First-principles data

compound, symmetry, functional, B_0 [GPa]
Nb₂ZrMgO₈, "P2, monoclinic", r2SCAN meta-GGA, 163
Al₂WV₃C₂, "P3m1, trigonal", r2SCAN meta-GGA, 196
La3HgO, Imma, r2SCAN meta-GGA, 69
CoFe₄V, "P4/mmm, tetragonal", r2SCAN meta-GGA, 166